monoclinic HfO$_{2}$ (space group #14), La-Sn pair ($\mathrm{La_{Hf}}$–$\mathrm{Sn_{Hf}}$), charge 0, spin 1/2, about C1 symmetry, nucleus: Hf with 7 O at 2.00 to 2.34 Å, 2.17 Å from the atom with the most spin; HSE06; Voronoi atomic spin population ρ -0.015 electrons; PAW-sphere s spin population of the atom -0.001 electrons; site-projected net spin of p character (PAW sphere) -0.001 electrons; atomic d spin population ρ$_{d}$ (PAW sphere) -0.015 electrons
ZnO (P63mc) with Nb on 1.39% of the Zn sites (5.9×10²⁰ cm⁻³), periodic array of neutral dopants, at the undoped r2SCAN lattice, site symmetry m, no spin-orbit coupling; r²SCAN (remark: the same calculation in HSE06 missed its lab check; another form is close in energy, and other methods may prefer it); optical effective mass for E ∥ c (pure host, rigid bands, equal electron count) 0.457 m0; optical effective mass perpendicular to the c axis (undoped host, rigid bands, same electron concentration) 0.477 m0
amorphous In-Ga-Zn oxide (In:Ga:Zn = 1:4:1), Ga atom (bonded to 4 O; 3.64 Å from the defect) at interstitial H (charge +1; as a hydroxyl; nearest metals Ga at 2.4 Å, Zn at 2.5 Å, In at 2.6 Å, In at 2.8 Å and Zn at 3.4 Å); LAK on r2SCAN geometries (remark: such values missed their lab check; a learned potential made the glass); ⁷¹Ga C_Q 17.1 MHz
product complex for the gas-phase protonolysis reaction WH$_{3}$Br$_{2}$ + H$_{2}$ → WH$_{4}$Br + HBr, spin doublet; PW6B95-D3(BJ)//ωB97X-D3(BJ) (remark: not checked against measurements; strong spin-orbit coupling is left out); enthalpy at 298 K with respect to the infinitely separated reactants 112.3 kJ mol⁻¹
wurtzite AlN, Co-for-Al substitution ($\mathrm{Co_{Al}}$), defect conc. 1E20/cm3, q = +1, 5 unpaired e⁻, directional avg., excl. free-carrier scattering; r2SCAN + T-matrix and Boltzmann transport (remark: this method missed its lab check on dopants that give free carriers; the defect's scattering is probably a little low; leaves out scattering by the defect's spin or reorientation); decrease in the lattice contribution to the thermal conductivity at 300 K 45 %; increase in inverse thermal conductivity at 300 K 2.4 m K/kW
CH$_{3}$CH(CH$_{3}$)OH* → CH$_{3}$CH(CH$_{2}$)OH* + H* on Mo(110) precovered with 10.7 O/nm², surface cell area 1.12 nm²; harmonic transition-state theory on optB88-vdW//rev-vdW-DF2 (remark: the same calculation in rev-vdW-DF2 missed its lab check on clean surfaces' barriers; the layer has a lower arrangement that the search missed; the barrier may be too high, as the path starts above the reactants' lowest state; may be too fast, as any rise to the separated fragments isn't counted); log10 of the forward rate constant in s⁻¹ at 200 °C -2.9; log10 of the forward rate constant in s⁻¹ at 300 °C -0.3; log10 of the forward rate constant in s⁻¹ at 400 °C 1.5
non-crystalline Mo$_{60}$Si$_{15}$C$_{25}$, rapidly cooled from the liquid state; GGA-PBEsol (remark: some light atoms bonded to each other; a learned potential made the glass); typical nearest Si–Si distance 2.69 Å; representative nearest-C distance for Si atoms 2.96 Å; representative nearest-Mo distance for Si atoms 2.46 Å; typical nearest C–C distance 2.84 Å; representative nearest-Mo distance for C atoms 2.05 Å; typical nearest Mo–Mo distance 2.69 Å
a shorted capacitor of polar (Pca21) HfO2 (001) between Ti-ended TiN(111) electrodes, 8 cation planes thick, rock-salt TiN strained to fit the film, abrupt single-domain model, polarization counted from cubic fluorite, with 1/2 O removed and 1/2 N added for each outermost cation at its top interface, polarized away from the top interface; LDA on r2SCAN+rVV10 geometries (remark: not checked against measurements); change in the top electron barrier on going from the stoichiometric to the off-stoichiometric interface 0.40 eV
Cl-terminated Si(111) (one Cl per top-layer Si atom), C atom (in CF2; bonded to 2 F, and to Cl and Si of the surface) of reacted CF2 (turned into CClF2 (with Cl from the slab, on Si)), adsorbate coverage of 0.87 per nm²; PBEsol ΔSCF on r2SCAN+rVV10 geometries (remark: other products may be lower); E$_{B}$(C 1s) (adsorbate-free surface E$_{vac}$ = 0, calibrated to one experimental line) 294.74 eV
otherwise clean Ge(001)-2×1, reaction AsH2* → AsH* + H* (decomposition of an adsorbed fragment; the group's H moves to a surface Ge atom that is bonded to its site, and its As atom bonds to a surface Ge atom that is bonded to its site) at neighbouring atoms of two dimers in one row (Ge-AsH2 and Ge-H), 2.56 nm² cell; rev-vdW-DF2//r2SCAN+rVV10 (remark: r2SCAN+rVV10 missed its lab check on barriers); forward activation energy 0.49 eV; activation energy of the reverse reaction 0.66 eV
3C-SiC, Pt-for-Si substitution ($\mathrm{Pt_{Si}}$), 3C polytype, charge +1, spin 1/2, about C1 symmetry, nucleus: Pt with 4 C at 2.01 to 2.03 Å, part of the defect and with the most spin; PBEsol on HSE06 geometries; Voronoi atomic spin population ρ 0.216 electrons
a shorted capacitor of wurtzite Al0.67Sc0.33N (0001) between Mo(110) electrodes, 8 cation planes thick, ordered alloy with zigzag chains of the rarer cation, bcc Mo strained to fit the film, abrupt single-domain model, with 1/3 N removed and 1/3 O added for each outermost cation at its top interface, polarized toward the top interface, at the interface that the polarization points away from; r2SCAN+rVV10 (remark: not checked against measurements); surface density of contacts between the film's N and the electrode's Mo 19.3 per nm²; closest N(film)···Mo(electrode) contact 2.07 Å; mean interfacial bond length between film N and electrode Mo 2.33 Å; surface density of contacts between the film's Al and the electrode's Mo 13.3 per nm²; closest Al(film)···Mo(electrode) contact 2.66 Å; mean interfacial bond length between film Al and electrode Mo 2.92 Å
oxygen vacancy near the a-La$_{2}$O$_{3}$/a-SiO$_{2}$ interface, at a depth of 2.2 Å in amorphous La$_{2}$O$_{3}$ from interface 2, 4-fold coordinated by La; HSE06 (remark: one site in one model; the glass itself may hold the carrier; a nearby site is lower; a lower state of another sort isn't counted; not converged with the cell's size; a lower structure may be missing; this method missed its lab check); (+2/+1) charge transition level above the a-La$_{2}$O$_{3}$ VBM 3.80 eV; (+2/+1) charge transition level below the CBM of amorphous La$_{2}$O$_{3}$ 0.92 eV; (+2/+1) charge transition level above the a-SiO$_{2}$ VBM 5.93 eV; (+2/+1) charge transition level below the CBM of amorphous SiO$_{2}$ 1.55 eV
bond scission in Ru(PF$_{3}$)$_{5}$* to give Ru(PF$_{3}$)$_{4}$* and PF$_{3}$* on Ru(0001) with a pre-existing NH adlayer of density 5.7 nm⁻², surface cell area 1.59 nm²; optB88-vdW//rev-vdW-DF2 (remark: the same calculation in rev-vdW-DF2 missed its lab check on clean surfaces' barriers; only an estimate, as no saddle converged; the clean surface's value is doubtful); transition-state energy relative to that on the clean surface, both referenced to the gas phase 0.41 eV
CCHCHCCO(a) → CCHCHC(a) + CO(a) on the platinum (111) surface; RPBE//rev-vdW-DF2; intrinsic activation energy of the surface step, from the adsorbed reactant 0.92 eV
reaction Al(CH3)2(Cp)* → Al(CH3)(Cp)* + CH3* on Al-terminated NiAl(100); optB88-vdW//rev-vdW-DF2 (remark: this method puts whole depositions too far uphill; an adsorbate's ring lies on the surface, and has nearly left its metal); Δ$_{r}$E for separately adsorbed species -0.32 eV
bilayer of BiTeCl (Cl-Bi-Te from the bottom) on BiTeCl (Te-Bi-Cl from the bottom) sliding from AbC AcB to AbC BaC stacking, stacking listed bottom to top, anions in uppercase; r2SCAN+rVV10 (remark: not checked against measurements); sliding barrier per area ΔE/A 1.648 meV/Å^2; maximum shear stress along the interlayer sliding path 349 MPa; monolayer 2D elastic constant C11 33.0 N/m; monolayer 2D elastic constant C12 8.3 N/m
MoSi$_{2}$(s) formation via MoF$_{5}$(g) + 13/4 SiH$_{2}$I$_{2}$(g) → MoSi$_{2}$(s) + 5/4 SiF$_{4}$(g) + 13/2 HI(g); r2SCAN+rVV10//rev-vdW-DF2 (remark: this method missed its lab check, putting depositions too far uphill); electronic contribution to the reaction energy -3.35 eV; Δ$_{r}$G at 200 °C, p$_{i}$ = 1 bar for every gas -5.18 eV; Δ$_{r}$G at 300 °C, p$_{i}$ = 1 bar for every gas -5.50 eV; Δ$_{r}$G at 400 °C, p$_{i}$ = 1 bar for every gas -5.84 eV
(111)-oriented TiN with one NH on every N site of the next growth layer, Cl atom (bonded to Al; accepting 2 H bonds from N; one of 3 alike) of intact adsorbed AlCl3, adsorbate coverage of 1.08 per nm²; RPBE ΔSCF on r2SCAN+rVV10 geometries (remark: not checked against measurements; an idealized termination; a bond of the surface opens); ΔBE(Cl 2p3/2) vs. Cl bonded to Al in AlCl$_{3}$(g) (adsorbate-free surface work function Φ added) -4.82 eV
vacant O site near the interface of orthorhombic-phase Hf$_{0.5}$Zr$_{0.5}$O$_{2}$(100) on amorphous Al$_{2}$O$_{3}$, at a depth of 2.9 Å in amorphous Al$_{2}$O$_{3}$ from interface 2, 3-fold coordinated by Al; HSE06 (remark: one site in one model); total spin moment in charge state +1 1 Bohr magnetons; shortest Al–Al internuclear distance across the vacancy with defect charge q = +1 3.00 Å; largest atomic Hirshfeld spin population, on Al, charge state +1 0.21 Bohr magnetons
amorphous 10:1:1 indium-gallium-zinc oxide, O atom (bonded to 2 In and 1 Ga; 2.53 Å from the defect) at an O vacancy holding two H (charge 0; as two H on metals; the missing O was bonded to 2 Ga and 1 Zn; nearest metals Ga at 1.6 Å, Ga at 2.1 Å, Zn at 2.1 Å, Ga at 3.2 Å and In at 3.5 Å); r²SCAN (remark: such values missed their lab check; a learned potential made the glass; includes a lasting rearrangement of the glass); C_Q (e²qQ/h) of ¹⁷O 5.28 MHz; η (EFG) 0.49
hydroxylated α-Al$_{2}$O$_{3}$(0001) surface with 15.3 bridging OH groups per nm², band of the skeletal bend at CH bonded to two C (mixed with the C-C stretch of CH bonded to two C; skeletal bend at C bonded to two C and Si; the 2nd highest in wavenumber of 4 such; one mode per cell) at the reacting site after the step O-H* + SiPh(OMe)3 → O-SiPh(OMe)2* + MeOH, cell area 1.4 nm²; r2SCAN+rVV10 (remark: not checked against measurements; the product may have lower forms); IR intensity per cell from the dynamic dipole normal to the surface 0.7 km/mol
substitutional Ag on the W site in amorphous W$_{39}$Si$_{23}$N$_{38}$, avg. over sites; PBEsol on r2SCAN geometries (remark: not checked against measurements; a learned potential made the glass); energy of substitution with Ag and W chemical potentials taken from the bulk elements 1.22 eV
a-In-Zn-O (cation ratio In:Zn = 2:1), O atom (bonded to 4 In; 3.46 Å from the defect) (the higher in coupling of 2 such) at an O vacancy (charge 0; the missing O was bonded to 2 In and 1 Zn; nearest metals In at 1.5 Å, In at 1.9 Å, Zn at 2.1 Å, Zn at 3.6 Å and In at 3.6 Å); LAK on r2SCAN geometries (remark: such values missed their lab check; a learned potential made the glass; includes a lasting rearrangement of the glass); C_Q (e²qQ/h) of ¹⁷O -0.97 MHz